First-principles data

Q: What does r2SCAN+rVV10 give for C20H20Cl2CoN4O10 [P-1]?
A: The bulk modulus K is 20 GPa.